{"compound": "Zr4C2SbSe", "space_group": "P-6m2", "method": "r²SCAN", "electrons per atom (filled shells, Zr 4d)": 3.0, "band centre from the Fermi level (filled shells, Zr 4d) [eV]": -3.10, "electrons per atom (filled shells, C 2p)": 3.3, "band centre from the Fermi level (filled shells, C 2p) [eV]": -3.36, "electrons per atom (filled shells, Sb 5s)": 1.6, "band centre from the Fermi level (filled shells, Sb 5s) [eV]": -9.87}
{"compound": "Hf₅Sn₄", "space_group": "P6₃/mcm, no. 193", "method": "r²SCAN", "electrons per atom (filled shells, Hf 5d)": 3.2, "band centre from the Fermi level (filled shells, Hf 5d) [eV]": -1.97, "electrons per atom (filled shells, Sn 5s)": 1.3, "band centre from the Fermi level (filled shells, Sn 5s) [eV]": -8.01, "electrons per atom (filled shells, Sn 5p)": 2.9, "band centre from the Fermi level (filled shells, Sn 5p) [eV]": -3.04}
{"compound": "SmEuCuS₃", "space_group": "Pnma, no. 62", "method": "r²SCAN", "electrons per atom (filled shells, S 3p)": 4.7, "band centre from the valence band top (filled shells, S 3p) [eV]": -4.16}
{"compound": "Sr4Ca2Bi5", "space_group": "Ibam", "method": "r2SCAN+rVV10", "electrons per atom (filled shells, Bi 6s)": 1.8, "band centre from the Fermi level (filled shells, Bi 6s) [eV]": -10.02, "electrons per atom (filled shells, Bi 6p)": 4.5, "band centre from the Fermi level (filled shells, Bi 6p) [eV]": -1.41}
{"compound": "NbCrGaC", "space_group": "P-3m1, no. 164", "method": "r²SCAN", "electrons per atom (filled shells, Nb 4d)": 4.1, "band centre from the Fermi level (filled shells, Nb 4d) [eV]": -3.28, "electrons per atom (filled shells, Cr 3d)": 4.9, "band centre from the Fermi level (filled shells, Cr 3d) [eV]": -2.41, "electrons per atom (filled shells, Ga 4s)": 1.2, "band centre from the Fermi level (filled shells, Ga 4s) [eV]": -6.23}
{"compound": "Sc₂CoNiAl₄", "space_group": "Amm2, no. 38", "method": "r²SCAN", "electrons per atom (filled shells, Al 3p)": 2.4, "band centre from the Fermi level (filled shells, Al 3p) [eV]": -3.03}
{"compound": "K₂GeTeO₆", "space_group": "R3, no. 146", "method": "r²SCAN", "electrons per atom (filled shells, Te 5s)": 0.8, "band centre from the valence band top (filled shells, Te 5s) [eV]": -8.97, "electrons per atom (filled shells, Te 5p)": 1.3, "band centre from the valence band top (filled shells, Te 5p) [eV]": -4.55, "electrons per atom (filled shells, O 2p)": 5.0, "band centre from the valence band top (filled shells, O 2p) [eV]": -1.75}
{"compound": "CaSe₄Br₆", "space_group": "P-1, no. 2", "method": "r2SCAN+rVV10", "electrons per atom (filled shells, Se 4p)": 3.7, "electrons per atom (filled shells, Br 4p)": 5.4, "band centre from the valence band top (filled shells, Br 4p) [eV]": -1.58}
{"compound": "C₁₁H₂₀AuClN₂", "space_group": "C2/c, no. 15", "method": "r2SCAN+rVV10", "electrons per atom (filled shells, C 2p)": 2.9, "band centre from the valence band top (filled shells, C 2p) [eV]": -4.45, "electrons per atom (filled shells, Cl 3p)": 5.6, "band centre from the valence band top (filled shells, Cl 3p) [eV]": -1.63}
{"compound": "La₃CuAu", "space_group": "Cmcm, no. 63", "method": "r²SCAN", "electrons per atom (filled shells, La 5d)": 2.3, "band centre from the Fermi level (filled shells, La 5d) [eV]": -1.60, "electrons per atom (filled shells, La 4f)": 0.2, "band centre from the Fermi level (filled shells, La 4f) [eV]": -1.36, "electrons per atom (filled shells, Cu 3d)": 9.7, "band centre from the Fermi level (filled shells, Cu 3d) [eV]": -2.89}
{"compound": "La₂Ce₃YN₆", "space_group": "C2/m, no. 12", "method": "r²SCAN", "electrons per atom (filled shells, Ce 4f)": 1.0, "band centre from the Fermi level (filled shells, Ce 4f) [eV]": -1.07, "electrons per atom (filled shells, Y 4d)": 1.4, "band centre from the Fermi level (filled shells, Y 4d) [eV]": -2.65, "electrons per atom (filled shells, N 2p)": 4.0, "band centre from the Fermi level (filled shells, N 2p) [eV]": -2.71}
{"compound": "SrNb₂S₄", "space_group": "Pbcm, no. 57", "method": "r²SCAN", "electrons per atom (filled shells, Nb 4d)": 4.2, "electrons per atom (filled shells, S 3p)": 4.7, "band centre from the valence band top (filled shells, S 3p) [eV]": -4.39}
{"compound": "Mg₄RhPtIn₂", "space_group": "P-6m2, no. 187", "method": "r²SCAN", "electrons per atom (filled shells, In 5p)": 2.8, "band centre from the Fermi level (filled shells, In 5p) [eV]": -2.83}
{"compound": "Ba₅PN₅", "space_group": "C2/m, no. 12", "method": "r²SCAN", "electrons per atom (filled shells, Ba 5p)": 5.9, "band centre from the Fermi level (filled shells, Ba 5p) [eV]": -12.51, "electrons per atom (filled shells, P 3p)": 1.2, "band centre from the Fermi level (filled shells, P 3p) [eV]": -4.24, "electrons per atom (filled shells, N 2p)": 4.5, "band centre from the Fermi level (filled shells, N 2p) [eV]": -1.66}
{"compound": "KLaSiS₄", "space_group": "P2₁/m, no. 11", "method": "r2SCAN+rVV10", "electrons per atom (filled shells, S 3p)": 4.8, "band centre from the valence band top (filled shells, S 3p) [eV]": -1.86}
{"compound": "Rh₅CuIn₄", "space_group": "P4/mmm, no. 123", "method": "r²SCAN", "electrons per atom (filled shells, In 5p)": 2.0, "band centre from the Fermi level (filled shells, In 5p) [eV]": -4.11}
{"compound": "Ta₆CoSn₂", "space_group": "P-62m, no. 189", "method": "r²SCAN", "electrons per atom (filled shells, Sn 5p)": 3.0, "band centre from the Fermi level (filled shells, Sn 5p) [eV]": -3.78}
{"compound": "C₁₅H₁₀F₅NO", "space_group": "Cc, no. 9", "method": "r2SCAN+rVV10", "electrons per atom (filled shells, N 2p)": 3.7, "band centre from the valence band top (filled shells, N 2p) [eV]": -5.55, "electrons per atom (filled shells, F 2p)": 5.2, "band centre from the valence band top (filled shells, F 2p) [eV]": -6.40}
{"compound": "Nd₃Ag₄Sn₄", "space_group": "Immm, no. 71", "method": "r²SCAN", "electrons per atom (filled shells, Nd 5d)": 2.2, "band centre from the Fermi level (filled shells, Nd 5d) [eV]": -2.05, "electrons per atom (filled shells, Ag 4d)": 9.8, "band centre from the Fermi level (filled shells, Ag 4d) [eV]": -5.12, "electrons per atom (filled shells, Sn 5s)": 1.4, "band centre from the Fermi level (filled shells, Sn 5s) [eV]": -7.63}
{"compound": "ScNiZn₂", "space_group": "F-43m, no. 216", "method": "r²SCAN", "electrons per atom (filled shells, Sc 3d)": 2.4, "band centre from the Fermi level (filled shells, Sc 3d) [eV]": -2.04, "electrons per atom (filled shells, Ni 3d)": 9.0, "band centre from the Fermi level (filled shells, Ni 3d) [eV]": -1.68, "electrons per atom (filled shells, Zn 3d)": 9.9, "band centre from the Fermi level (filled shells, Zn 3d) [eV]": -7.47}
{"compound": "NaSr2AcTe4", "space_group": "P2/m", "method": "r2SCAN+rVV10", "electrons per atom (filled shells, Ac 6d)": 1.9, "electrons per atom (filled shells, Ac 5f)": 0.5, "band centre from the valence band top (filled shells, Ac 5f) [eV]": -2.08, "electrons per atom (filled shells, Te 5s)": 1.8, "band centre from the valence band top (filled shells, Te 5s) [eV]": -9.77, "electrons per atom (filled shells, Te 5p)": 5.1}
{"compound": "CsKUCl₆", "space_group": "P-31c, no. 163", "method": "r2SCAN+U", "electrons per atom (filled shells, Cs 5p)": 6.0, "band centre from the valence band top (filled shells, Cs 5p) [eV]": -7.18, "electrons per atom (filled shells, K 3p)": 6.0, "band centre from the valence band top (filled shells, K 3p) [eV]": -12.40, "electrons per atom (filled shells, U 6d)": 2.1, "electrons per atom (filled shells, U 5f)": 2.7}
{"compound": "Cu₈Ge", "space_group": "I4/mmm, no. 139", "method": "r²SCAN", "electrons per atom (filled shells, Cu 3d)": 9.8, "band centre from the Fermi level (filled shells, Cu 3d) [eV]": -3.20, "electrons per atom (filled shells, Ge 4s)": 1.6, "band centre from the Fermi level (filled shells, Ge 4s) [eV]": -9.14, "electrons per atom (filled shells, Ge 4p)": 3.4, "band centre from the Fermi level (filled shells, Ge 4p) [eV]": -4.47}
{"compound": "Zn2SnO4", "space_group": "P4122", "method": "r²SCAN", "electrons per atom (filled shells, Zn 3d)": 9.9, "band centre from the valence band top (filled shells, Zn 3d) [eV]": -4.19, "electrons per atom (filled shells, Sn 5s)": 0.6, "band centre from the valence band top (filled shells, Sn 5s) [eV]": -6.50, "electrons per atom (filled shells, Sn 5p)": 0.9, "band centre from the valence band top (filled shells, Sn 5p) [eV]": -4.11}
{"compound": "LaEuIr₂B₂N₂", "space_group": "P4mm, no. 99", "method": "r²SCAN", "electrons per atom (filled shells, N 2p)": 4.0, "band centre from the Fermi level (filled shells, N 2p) [eV]": -3.50}
{"compound": "RbK₂LaI₆", "space_group": "R3, no. 146", "method": "r2SCAN+rVV10", "electrons per atom (filled shells, Rb 4p)": 6.0, "band centre from the valence band top (filled shells, Rb 4p) [eV]": -9.51, "electrons per atom (filled shells, K 3p)": 6.0, "band centre from the valence band top (filled shells, K 3p) [eV]": -12.36, "electrons per atom (filled shells, La 5d)": 1.7, "electrons per atom (filled shells, La 4f)": 0.2}
{"compound": "Y5Rh2Ge", "space_group": "I4/mcm", "method": "r²SCAN", "electrons per atom (filled shells, Ge 4p)": 3.3, "band centre from the Fermi level (filled shells, Ge 4p) [eV]": -2.14}
{"compound": "Au3In2Bi2", "space_group": "C2/m", "method": "r2SCAN+rVV10", "electrons per atom (filled shells, Au 5d)": 9.6, "band centre from the Fermi level (filled shells, Au 5d) [eV]": -4.92, "electrons per atom (filled shells, In 5s)": 1.5, "band centre from the Fermi level (filled shells, In 5s) [eV]": -4.96, "electrons per atom (filled shells, In 5p)": 1.9, "band centre from the Fermi level (filled shells, In 5p) [eV]": -3.70}
{"compound": "RbTl₂PbBr₅", "space_group": "Immm, no. 71", "method": "r2SCAN+rVV10", "electrons per atom (filled shells, Rb 4p)": 6.0, "band centre from the valence band top (filled shells, Rb 4p) [eV]": -11.00, "electrons per atom (filled shells, Tl 6s)": 2.0, "band centre from the valence band top (filled shells, Tl 6s) [eV]": -4.15, "electrons per atom (filled shells, Tl 6p)": 0.8, "electrons per atom (filled shells, Pb 6s)": 1.9}
{"compound": "V₆AlGe", "space_group": "Pm-3, no. 200", "method": "r²SCAN", "electrons per atom (filled shells, Ge 4p)": 3.3, "band centre from the Fermi level (filled shells, Ge 4p) [eV]": -3.57}
{"compound": "Y₂AlCrO₆", "space_group": "P2₁/c, no. 14", "method": "r2SCAN+U", "electrons per atom (filled shells, Y 4d)": 1.2, "band centre from the valence band top (filled shells, Y 4d) [eV]": -3.67, "electrons per atom (filled shells, Al 3p)": 0.6, "band centre from the valence band top (filled shells, Al 3p) [eV]": -4.73, "electrons per atom (filled shells, Cr 3d)": 4.1, "band centre from the valence band top (filled shells, Cr 3d) [eV]": -2.23}
{"compound": "CaNbGe", "space_group": "P4/nmm, no. 129", "method": "r²SCAN", "electrons per atom (filled shells, Nb 4d)": 4.3, "band centre from the Fermi level (filled shells, Nb 4d) [eV]": -1.46, "electrons per atom (filled shells, Ge 4s)": 1.5, "band centre from the Fermi level (filled shells, Ge 4s) [eV]": -8.20, "electrons per atom (filled shells, Ge 4p)": 3.6, "band centre from the Fermi level (filled shells, Ge 4p) [eV]": -1.92}